α-Ti ((0001) biaxial strain, ε = -2.4%) was studied in LDA (remark: without LO-TO splitting), where its top zone-centre optical mode equals 221 cm⁻¹.